Simulation summary

HfGeTe [P4/nmm]
functional: HSE06 + SOC
a-axis electrical conductivity per relaxation time σ/τ of the undoped material at 300 K: 410 ×10¹⁸ per Ω m s
a-axis electrical conductivity per relaxation time σ/τ of the undoped material at 600 K: 410 ×10¹⁸ per Ω m s
a-axis electrical conductivity per relaxation time σ/τ of the undoped material at 900 K: 400 ×10¹⁸ per Ω m s
relaxation-time-normalized electrical conductivity of the undoped crystal parallel to the c axis at 300 K: 21 ×10¹⁸ per Ω m s
relaxation-time-normalized electrical conductivity of the undoped crystal parallel to the c axis at 600 K: 21 ×10¹⁸ per Ω m s
relaxation-time-normalized electrical conductivity of the undoped crystal parallel to the c axis at 900 K: 21 ×10¹⁸ per Ω m s